Calculated properties

Formula & Symmetry & Functional & CBM effective mass [m0] \\
\hline
B2 N1 P1 & P$\bar{6}$m2, no. 187 & DFT (LDA) & 0.11 \\